First-principles data

additional antimony atom in the amorphous Si3N4 matrix, q = 0 e, averaged over the simulation cells | r2SCAN (remark: a learned potential made the glass) | atoms-in-molecules charge of Sb at the migration TS: 0.73 e
substitutional antimony on an ruthenium site in a-Ru50Ta50, site average | r2SCAN (remark: a learned potential made the glass) | Bader partial charge of antimony: -0.35 e | volume assigned to antimony by Bader partitioning of the charge density: 18.7 Å3 | magnetic moment on Sb: 0 μB | shortest interatomic distance from Sb: 2.60 Å